Task: estimate the PBE0-D3(BJ)//ωB97X-D3(BJ) result for the complex of MoI3 with SiH3I produced in the gas-phase abstraction reaction between MoI4 and SiH3 (spin-3/2 state) (remark: not checked against measurements).
Answer: H_rel (298 K, separated reactants as zero) -117.7 kJ/mol

Task: estimate the r²SCAN-D4//ωB97X-D3(BJ) result for the pre-reaction complex of the gas-phase protolysis MoCl4 + (CH3)3CNH2 → Mo((CH3)3CNH)Cl3 + HCl (multiplicity = 3) (remark: not checked against measurements).
Answer: H_rel (298 K, separated reactants as zero) -101.1 kJ/mol

Task: estimate the PBE0-D3(BJ)//ωB97X-D3(BJ) result for the complex formed between TaBr5 and SiH3 prior to the gas-phase abstraction yielding TaBr4 and SiH3Br (multiplicity: doublet) (remark: not checked against measurements; strong spin-orbit coupling is left out).
Answer: H_rel (298 K, separated reactants as zero) -21.6 kJ/mol

Q: What does PW6B95-D3(BJ)//ωB97X-D3(BJ) give for the product complex of the gas-phase reaction NH3 + Si(OH)3(Si(OH)3) → SiH(OH)3 + Si(OH)3(NH2) (singlet; second reactant: a molecular model of an oxygen vacancy, which is an Si-Si bond; surface modeled: silica) (remark: not checked against measurements)?
A: The H_rel (298 K, separated reactants as zero) is -130.9 kJ/mol.

Task: estimate the ωB97M-V//ωB97X-D3(BJ) result for the association complex formed by WCl5 and SiH2I2 in the gas phase before they exchange ligands to yield WCl4I and SiH2ClI (multiplicity: doublet) (remark: not checked against measurements; strong spin-orbit coupling is left out).
Answer: H_rel (298 K, separated reactants as zero) -16.0 kJ/mol

Q: What does PBE0-D3(BJ)//ωB97X-D3(BJ) give for the reactant complex of the gas-phase oxidative addition W(CO)5 + Si2H6 → W(SiH3)2(CO)5 (singlet) (remark: not checked against measurements)?
A: The H_rel (298 K, separated reactants as zero) is -101.5 kJ/mol.

Q: What does r²SCAN-D4//ωB97X-D3(BJ) give for the product complex of the gas-phase reaction Al(CH3CH(CH3)O)(CH3)2 + Si(OCH3)(OSiH3)3 → Al(CH3O)(CH3)2 + Si(OSiH3)3(OCH(CH3)2) (singlet; second reactant: a molecular model of a methoxy group; surface modeled: silica) (remark: not checked against measurements)?
A: The H_rel (298 K, separated reactants as zero) is -105.9 kJ/mol.

Task: estimate the PBE0-D3(BJ)//ωB97X-D3(BJ) result for the pre-reaction complex of the gas-phase protolysis RhCl(CO)2 + CH3CH(CH3)OH → Rh(CH3CH(CH3)O)(CO)2 + HCl (spin singlet) (remark: not checked against measurements).
Answer: H_rel (298 K, separated reactants as zero) -120.6 kJ/mol

Q: What does ωB97M-V//ωB97X-D3(BJ) give for the RhCl3···HCOOH precursor complex on the gas-phase protolysis pathway to Rh(HCOO)Cl2 + HCl (spin singlet) (remark: not checked against measurements; a ground state's spin is unsure)?
A: The H_rel (298 K, separated reactants as zero) is -114.4 kJ/mol.

Task: estimate the ωB97M-V//ωB97X-D3(BJ) result for the reactant complex of the gas-phase oxidative addition Rh(EtCp) + SiH2Cl2 → Rh(SiH2Cl)(EtCp)Cl (multiplicity = 3) (remark: not checked against measurements).
Answer: H_rel (298 K, separated reactants as zero) -127.7 kJ/mol

Q: What does ωB97M-V//ωB97X-D3(BJ) give for the complex of NbCl4 with SiH3Cl produced in the gas-phase abstraction reaction between NbCl5 and SiH3 (multiplicity: doublet) (remark: not checked against measurements)?
A: The H_rel (298 K, separated reactants as zero) is -218.3 kJ/mol.

Task: estimate the ωB97M-V//ωB97X-D3(BJ) result for an intermediate in the gas-phase exchange of ligands between MoBr4 and Al(CH3)2Cl to give MoBr3Cl and Al(CH3)2Br (triplet electronic state, with both the bonds the reaction breaks and those it forms) (remark: not checked against measurements).
Answer: H_rel (298 K, separated reactants as zero) -73.4 kJ/mol

Task: estimate the PW6B95-D3(BJ)//ωB97X-D3(BJ) result for the reactant complex of the gas-phase protolysis Al(CH3)2Cl + N2H4 → Al(NH2NH)(CH3)Cl + CH4 (singlet) (remark: not checked against measurements).
Answer: H_rel (298 K, separated reactants as zero) -118.8 kJ/mol

Task: estimate the PW6B95-D3(BJ)//ωB97X-D3(BJ) result for the reactant complex of the gas-phase ligand exchange AlH(CH3)2 + AlH(CH3)2 → AlH2(CH3) + Al(CH3)3 (spin singlet) (remark: not checked against measurements).
Answer: H_rel (298 K, separated reactants as zero) -149.9 kJ/mol

Task: estimate the PBE0-D3(BJ)//ωB97X-D3(BJ) result for the product adduct in the gas-phase ligand-exchange reaction of ZnCl2 with Al(CH3)3 to give Zn(CH3)Cl and Al(CH3)2Cl (spin singlet) (remark: not checked against measurements).
Answer: H_rel (298 K, separated reactants as zero) -155.6 kJ/mol

Task: estimate the ωB97M-V//ωB97X-D3(BJ) result for an intermediate in the gas-phase exchange of ligands between Ga(C2H5)3 and BH3 to give GaH(C2H5)2 and BH2CH2CH3 (singlet, both breaking and forming bonds present) (remark: not checked against measurements).
Answer: H_rel (298 K, separated reactants as zero) -117.5 kJ/mol

Q: What does PBE0-D3(BJ)//ωB97X-D3(BJ) give for an intermediate in the gas-phase exchange of ligands between NbI5 and AlH(CH3)2 to give NbHI4 and Al(CH3)2I (singlet, both breaking and forming bonds present) (remark: not checked against measurements)?
A: The H_rel (298 K, separated reactants as zero) is -143.9 kJ/mol.

Task: estimate the ωB97M-V//ωB97X-D3(BJ) result for an intermediate species in the vapor-phase reaction between RhCl(CO)2 and Si2H6 that yields Rh(SiH3)(CO)2 and SiH3Cl (singlet, whose only reacting bonds are the old Rh-Cl and the new Rh-Si, off the path) (remark: not checked against measurements).
Answer: H_rel (298 K, separated reactants as zero) -131.0 kJ/mol

Task: estimate the PBE0-D3(BJ)//ωB97X-D3(BJ) result for the reactant complex (RC) for the ligand-exchange reaction NbF5 + SiH3N(CH3)2 → Nb(N(CH3)2)F4 + SiH3F in the gas phase (spin singlet) (remark: not checked against measurements).
Answer: H_rel (298 K, separated reactants as zero) -97.0 kJ/mol

Task: estimate the PBE0-D3(BJ)//ωB97X-D3(BJ) result for the reactant complex of the gas-phase abstraction Ru(dmbd)(CO)3 + H → Ru(CH3C(CH2)C(CH2)CH2)(CO)3 + H2 (doublet; dmbd: 2,3-dimethylbutadiene) (remark: not checked against measurements).
Answer: H_rel (298 K, separated reactants as zero) -70.4 kJ/mol

Task: estimate the PBE0-D3(BJ)//ωB97X-D3(BJ) result for an intermediate of the gas-phase ligand exchange AlCl3 + Al(N(CH3)2)3 → Al(N(CH3)2)Cl2 + Al(N(CH3)2)2Cl (singlet, both breaking and forming bonds present) (remark: not checked against measurements).
Answer: H_rel (298 K, separated reactants as zero) -211.1 kJ/mol

Task: estimate the PBE0-D3(BJ)//ωB97X-D3(BJ) result for an intermediate of the gas-phase ligand exchange Rh(cod)Cp + AlCl3 → Rh(cod)Cl + AlCpCl2 (singlet, with both the old and the new bonds; cod: 1,5-cyclooctadiene) (remark: not checked against measurements).
Answer: H_rel (298 K, separated reactants as zero) -50.2 kJ/mol

Task: estimate the PW6B95-D3(BJ)//ωB97X-D3(BJ) result for an intermediate of the gas-phase reaction HN(CH3)2 + SiCl(OSiH3)3 → HCl + Si(OSiH3)3(N(CH3)2) (singlet, whose only reacting bonds are the old H-N and the new Si-N; second reactant: a molecular model of a chloride; surface modeled: silica) (remark: not checked against measurements).
Answer: H_rel (298 K, separated reactants as zero) -15.9 kJ/mol

Q: What does r²SCAN-D4//ωB97X-D3(BJ) give for the reactant complex of the gas-phase protolysis TiCpCl3 + HCOOH → Ti(HCOO)CpCl2 + HCl (spin singlet) (remark: not checked against measurements)?
A: The H_rel (298 K, separated reactants as zero) is -28.1 kJ/mol.

Task: estimate the PW6B95-D3(BJ)//ωB97X-D3(BJ) result for the precursor complex for the gas-phase WOCl4 + SiF2 → WO(SiClF2)Cl3 insertion (spin singlet) (remark: not checked against measurements).
Answer: H_rel (298 K, separated reactants as zero) -35.4 kJ/mol

Q: What does ωB97M-V//ωB97X-D3(BJ) (ωB97X-V for some structures) give for the product complex of the gas-phase abstraction Ni(tmeda)Cl2 + SiH3 → Ni(tmeda)Cl + SiH3Cl (doublet; tmeda: tetramethylethylenediamine) (remark: not checked against measurements)?
A: The H_rel (298 K, separated reactants as zero) is -154.7 kJ/mol.

Task: estimate the PBE0-D3(BJ)//ωB97X-D3(BJ) result for the product complex for MoCl5 + Si(OSiH3)3 → MoCl4 + SiCl(OSiH3)3 in the gas phase (triplet; second reactant: a molecular model of an E′ centre, which is a threefold Si with an unpaired electron; surface modeled: silica) (remark: not checked against measurements).
Answer: H_rel (298 K, separated reactants as zero) -343.8 kJ/mol

Q: What does ωB97M-V//ωB97X-D3(BJ) give for the AlF3···N2H4 precursor complex on the gas-phase protolysis pathway to Al(NH2NH)F2 + HF (spin singlet) (remark: not checked against measurements)?
A: The H_rel (298 K, separated reactants as zero) is -169.2 kJ/mol.

Task: estimate the PBE0-D3(BJ)//ωB97X-D3(BJ) result for the reactant complex of the gas-phase oxygen transfer MoI4 + N2O → MoOI4 + N2 (triplet) (remark: not checked against measurements).
Answer: H_rel (298 K, separated reactants as zero) -6.7 kJ/mol

Task: estimate the PW6B95-D3(BJ)//ωB97X-D3(BJ) (ωB97X-V for some structures) result for the product complex of the gas-phase ligand exchange RuF5 + Zn(C2H5)2 → Ru(C2H5)F4 + Zn(C2H5)F (quartet) (remark: not checked against measurements; spin-contaminated).
Answer: H_rel (298 K, separated reactants as zero) -315.7 kJ/mol

Task: estimate the r²SCAN-D4//ωB97X-D3(BJ) result for the reactant complex of the gas-phase oxidative addition NbCp(CO)3 + HCl → NbHCpCl(CO)3 (spin singlet) (remark: not checked against measurements).
Answer: H_rel (298 K, separated reactants as zero) -56.1 kJ/mol

Q: What does r²SCAN-D4//ωB97X-D3(BJ) give for the reactant complex of the gas-phase silylation Al(CH3)2Cl + SiH2Cl2 → Al(SiHCl2)(CH3)2 + HCl (singlet) (remark: not checked against measurements)?
A: The H_rel (298 K, separated reactants as zero) is -30.6 kJ/mol.